r2SCAN+rVV10 predicts that the reaction C3H8(g) → CH(CH3)2* + H* (dissociative adsorption; CH(CH3)2 goes to the Ga atom and H to the N atom) at two top atoms that face each other across a trough (bare Ga and bare N) on clean (10$\bar{1}$0) surface of GaN (periodic surface cell, 1.32 nm²) has a d(C-Ga) of the new bond, product of 2.00 Å and a d(H-N) of the new bond, product of 1.02 Å.
r2SCAN+rVV10 predicts that the reaction Al(CH3)2* → AlCH3* + CH3* (decomposition of an adsorbed fragment; the group's CH3 moves to a surface Ga atom that is two bonds from its site, and its Al atom bonds to a surface As atom that is bonded to its site) at a threefold atom at the trench's edge and the dimer atom that it bears (Ga-CH3 and As-Al(CH3)2) on otherwise clean (001) surface of GaAs in the β2(2×4) structure (periodic surface cell, 2.55 nm²) (remark: the surface rearranged as it relaxed) has a d(C-Ga) of the new bond, product of 1.96 Å and a d(Al-As) of the new bond, product of 2.38 Å.